Simulation summary

compound & symmetry & case & method & surface energy [J/m²] \\
\hline
Cd2ZnO3 & Imm2 & (101) surface & DFT (r2SCAN) & 1.17 \\
SrZnAsF & P4/nmm & (101) surface & r2SCAN+rVV10 & 0.84 \\